Calculated properties

Task: estimate the DFT-LDA result for antipolar orthorhombic (Pbca) Hf0.5Zr0.5O2 with Si on 6.25% of the cation sites (clamped to the polar phase's (111) plane at +3% biaxial strain, in its own lowest orientation, one quasi-random Hf15Zr15Si2O64 cell) (remark: not checked against measurements).
Answer: energy relative to the monoclinic film 79.6 meV per formula unit

Q: What does DFT-LDA give for ZrO2 + 6.25 at.% Ge (cation basis), orthorhombic Pbca, antipolar (clamped to the polar phase's (001) plane at +3% biaxial strain, in its own lowest orientation, one quasi-random Zr30Ge2O64 cell) (remark: not checked against measurements)?
A: The energy relative to the monoclinic film is 112.1 meV per formula unit.

Task: estimate the r2SCAN meta-GGA result for tetragonal (P42/nmc) HfO2 with Si on 6.25% of the cation sites (clamped to the polar phase's (111) plane at -3% biaxial strain, in its own lowest orientation, one quasi-random Hf30Si2O64 cell) (remark: the same calculation in r2SCAN+rVV10 missed its lab check; the monoclinic phase is strongly distorted; the tetragonal cell is distorted, and is tetragonal only on average).
Answer: energy relative to the monoclinic film -26.4 meV per formula unit

Q: What does HSE06 on r²SCAN+rVV10 geometries give for polar orthorhombic (Pca21) ZrO2 with Al on 6.25% of the cation sites and compensating vacancies on 1.56% of the O sites (clamped to the polar phase's (001) plane at +3% biaxial strain, in its own lowest orientation, one quasi-random Zr30Al2O63 cell) (remark: not checked against measurements)?
A: The energy relative to the monoclinic film is 91.8 meV per formula unit.

Q: What does HSE06 on r²SCAN+rVV10 geometries give for polar orthorhombic (Pca21) ZrO2 with Si on 6.25% of the cation sites (clamped to the polar phase's (001) plane at +1% biaxial strain, in its own lowest orientation, one quasi-random Zr30Si2O64 cell) (remark: not checked against measurements; the best-oriented polar phase is strongly distorted)?
A: The energy relative to the monoclinic film is 59.5 meV per formula unit.